Computed values

Within DFT-r2SCAN, the recoil ejection of ZnF from the surface of fluorinated wurtzite ZnO(0001), with 5.6 bridging F per nm² (collective outward-normal kick to ZnF including bridging ligands, 3 Zn-O, 1 Zn-F and 2 F-Zn surface bonds, Zn 1.10 Å below the highest atom, 1.08 nm² cell, 0 K) is found to have a mean partial charge from Bader analysis on the fluorine attached to it before momentum transfer of -0.78 e, a mean partial charge from Bader analysis on the oxygen attached to it before momentum transfer of -1.25 e and a mean partial charge from Bader analysis on the zinc attached to it before momentum transfer of 1.33 e.